Calculated properties

* A15 AuV3 (space group Pm-3n, #223), +1.5% biaxial strain in the (111) plane, other dimensions held: HSE near-Fermi-level density of states (DOS, window half-width ≈ 0.2 eV) 0.610 states/eV per atom
* C2H8N6NiS2 (space group P21/c, #14), at 4 GPa: DD-r2SCANH theoretical minimum direct band gap 4.500 eV
* AuAg8 (space group I4/mmm), +1.5% biaxial strain in the (001) plane, other dimensions held: OFR2 near-Fermi-level density of states (DOS, window half-width ≈ 0.2 eV) 0.275 states/eV per atom
* Ga4SnS7 (space group Pc, #7), +1% biaxial strain in the (001) plane: r²SCAN harmonic average of the effective mass of holes over crystal directions 1.574 m_e, energy relative to the unstrained structure 0.964 meV per atom, mean biaxial stress (tension positive) 0.825 GPa